DFT results

DFT (PBEsol) run on InGaAl2O6 (Cm) (remark: doubtful: the cell and its end members may not have kept one structure) finished: enthalpy of mixing ΔH_mix from the Cm end members GaAlO3 and InAlO3 = -17.88 meV/atom